GFN1-xTB (tight binding) predicts that a sheet of MoS2 (+2.4% biaxial strain in its plane) has an E(ε) − E(0) of 11.71 meV/atom and an avg. in-plane σ_2D (tension > 0) of 2.405 N/m.
MEAM (force field) predicts that tetragonal MnFe (No. 123) (-1.5% biaxial strain in the (100) plane) has an E(ε) − E(0) of 4.059 meV/atom and a half-trace of the in-plane stress tensor (compression negative) of -3.603 GPa.